First-principles data

At the r2SCAN level, RbK₃N₄F₂ (Cm) (P = 15 GPa) shows a frequency of the lowest Γ-point optical mode (negative values denote imaginary frequencies) of 67.12 cm-1.
According to r2SCAN, Ag3ScIn2Te6 (C2) has a frequency of the lowest Γ-point optical mode (negative values denote imaginary frequencies) of 28.86 cm-1.
According to rVV10, BaCa₂I₆ (R3̄m) has a frequency of the lowest Γ-point optical mode (negative values denote imaginary frequencies) of 16.53 cm-1.
At the PBEsol level, Be₂SSe (P4̄m2) shows a frequency of the lowest Γ-point optical mode (negative values denote imaginary frequencies) of 180.4 cm-1.
According to PET-OMat-S (machine-learned potential), PtZnF4 (I-4) (on the lattice of PdZnF4) has a frequency of the lowest Γ-point optical mode (negative values denote imaginary frequencies) of 94.38 cm-1.
According to PBEsol, MgCd₃SeTe₃ (P3m1) (+1.5% uniaxial deformation along [112̄0]) has a frequency of the lowest Γ-point optical mode (negative values denote imaginary frequencies) of 23.73 cm-1.
At the HSE06 level, NiCuAl (Imma) shows a frequency of the lowest Γ-point optical mode (negative values denote imaginary frequencies) of -118.8 cm-1.
At the PBEsol level, TaNbMoP₃ (R3) shows a frequency of the lowest Γ-point optical mode (negative values denote imaginary frequencies) of 169.2 cm-1.
At the HSE06 level, Sc₂N (P3̄m1) (keeping the Sc₂O lattice) shows a frequency of the lowest Γ-point optical mode (negative values denote imaginary frequencies) of 215.4 cm-1.
At the HSE06 level, BaSiN₂ (I4̄2d) (+2.4% (110) biaxial strain, out-of-plane dimension fixed) shows a frequency of the lowest Γ-point optical mode (negative values denote imaginary frequencies) of 73.04 cm-1.
According to r2SCAN, Na₂ZnO₂ (Ibam) has a frequency of the lowest Γ-point optical mode (negative values denote imaginary frequencies) of -77.72 cm-1, a relative permittivity εr (electronic contribution, averaged over directions) of 3.212 and an isotropically averaged refractive index n(λ → ∞) of 1.792.
At the r2SCAN level, GeSiC2 (R3m) (at 10 GPa) shows a frequency of the lowest Γ-point optical mode (negative values denote imaginary frequencies) of 168.4 cm-1 and a lattice thermal conductivity in the c direction at 300 K of 169.8 W m⁻¹ K⁻¹.
According to PBEsol, Ca₂IrO₃ (Immm) has a frequency of the lowest Γ-point optical mode (negative values denote imaginary frequencies) of 134.7 cm-1.
At the HSE06 level, Cs₂Cd₂SPo₂ (C2/m) (+1% uniaxial deformation along [001]) shows a frequency of the lowest Γ-point optical mode (negative values denote imaginary frequencies) of 31.20 cm-1.
According to PET-OMAD-S (machine-learned potential), Ba₂Ca₂As₂O (I4/mmm) has a frequency of the lowest Γ-point optical mode (negative values denote imaginary frequencies) of 64.46 cm-1, an average lattice thermal conductivity at 300 K of 2.846 W m⁻¹ K⁻¹, a lattice thermal conductivity perpendicular to the c axis at 300 K of 3.481 W m⁻¹ K⁻¹, a lattice thermal conductivity in the c direction at 300 K of 1.577 W m⁻¹ K⁻¹ and a mean κ_lat of the monoisotopic crystal at T = 300 K of 2.865 W m⁻¹ K⁻¹.
At the r2SCAN level, PbO2 (I4/m) (-1.5% uniaxial strain along [110]) shows a frequency of the lowest Γ-point optical mode (negative values denote imaginary frequencies) of 47.41 cm-1.
At the LDA level, NbAs (I4₁md) (under +1.8% shear between [100] and [001]) shows a frequency of the lowest Γ-point optical mode (negative values denote imaginary frequencies) of 151.9 cm-1.
At the PBEsol+U level, matlockite-type BiOBr shows a frequency of the lowest Γ-point optical mode (negative values denote imaginary frequencies) of 66.76 cm-1.
According to PBEsol, CsK₂Ag₂H₅ (C2/m) (keeping the CsK₂Na₂H₅ lattice) has a frequency of the lowest Γ-point optical mode (negative values denote imaginary frequencies) of -40.98 cm-1.
According to HSE06, Cu₃O (P6₃22) has a frequency of the lowest Γ-point optical mode (negative values denote imaginary frequencies) of 77.59 cm-1.
At the PBEsol level, LiTeF6 (Fm-3m) shows a frequency of the lowest Γ-point optical mode (negative values denote imaginary frequencies) of -29.37 cm-1.
According to PBEsol, LiZnAs (P4/nmm) has a frequency of the lowest Γ-point optical mode (negative values denote imaginary frequencies) of 72.06 cm-1.
According to r²SCAN+D3(BJ), SnBiSe₃ (R3̄) has a frequency of the lowest Γ-point optical mode (negative values denote imaginary frequencies) of 30.95 cm-1.
At the r2SCAN level, CuAlSnSe₄ (I4̄) ((001)-plane biaxial strain: -2%) shows a frequency of the lowest Γ-point optical mode (negative values denote imaginary frequencies) of 67.34 cm-1.